r²SCAN run on Au3 Ga1 Sc4 [R-3m, rhombohedral] finished: electric field gradient V_zz at Ga = -1.60 ×10²¹ V/m², η_Q(Ga) = 0.00, Ga quadrupolar coupling constant C_Q (absolute value) = 6.62 MHz, highest ν_NQR(Ga) = 3.31 MHz
r²SCAN run on Co2 La1 [P6/mmm, hexagonal] finished: interband contribution to ε_2 at 3 eV = 19, interband contribution to ε_2 at 5 eV = 5.8
r²SCAN+rVV10 run on Br1 Cl3 Cs2 Hg1 [Immm, orthorhombic] finished: Cl 3p orbital occupancy per atom = 5.7, centre of gravity of the occupied Cl 3p states with respect to the top of the valence band = -1.83 eV
r²SCAN+rVV10 run on C7H9BO3 [P21/c] finished: O 2p orbital occupancy per atom = 4.7, centre of gravity of the occupied O 2p states with respect to the top of the valence band = -4.67 eV
r²SCAN run on Os1 P1 Zr1 [P-62m, hexagonal] finished: absorption cross section per unit volume of a small sphere in water from 400 to 700 nm = 9.4 μm²/μm³, absorption cross section per unit volume of a small sphere in water from 700 to 1350 nm = 4.8 μm²/μm³
r²SCAN run on Al1 Ni1 V2 [P4/mmm, tetragonal] finished: lightness (L*) = 78, a* coordinate in CIELAB color space = 0.00, CIELAB b* (+ yellow, − blue) = 1, CIELAB chroma C* = 1
r²SCAN run on Au1 In2 Zn1 [Amm2, orthorhombic] finished: real dielectric function ε_1(633 nm) = -34, imaginary part of the dielectric constant at a wavelength of 633 nm = 24
r²SCAN run on Ta5VMn4 [P4/mmm] finished: magnitude of m_s(V) with SOC = 0.67 Bohr magnetons
r²SCAN+rVV10 shifted to the HSE06 gap run on Cl2 Cs2 I4 Pa1 [C2/m, monoclinic] finished: refractive index at 48° from [001] at a wavelength of 589 nm = 1.79, refractive index at 589 nm for light polarized at 40° to a = 1.86, refractive index n_b at 589 nm = 1.88
r²SCAN run on Nb4SnC2P [P-6m2] finished: absorption cross section per unit volume of a small sphere in water from 400 to 700 nm = 13 μm²/μm³, absorption cross section per unit volume of a small sphere in water from 700 to 1350 nm = 5.9 μm²/μm³
r²SCAN run on Mg1 Ti1 Zn1 [P4/nmm, tetragonal] finished: ΔH_f = -0.11 eV atom⁻¹
r²SCAN run on Ti4Ni3Rh [R-3m] finished: volume = 13.7 A^3/atom
r²SCAN run on La6 O12 Sn1 [P-1, triclinic] finished: mean La Bader volume = 18.9 Å3, mean Sn Bader volume = 10.7 Å3, mean O Bader volume = 15.5 Å3
r²SCAN+rVV10 run on Ba5 I4 Tl1 [I4/m, tetragonal] finished: real dielectric function ε_1(633 nm) = 0.60, imaginary part of the dielectric constant at a wavelength of 633 nm = 5.4
r²SCAN run on Ag1 Al4 Ti5 [P4/mmm, tetragonal] finished: volume = 16.2 A^3/atom
r²SCAN+rVV10 run on Au1 Sn1 Te3 [P-1, triclinic] finished: ΔH_f = -0.08 eV atom⁻¹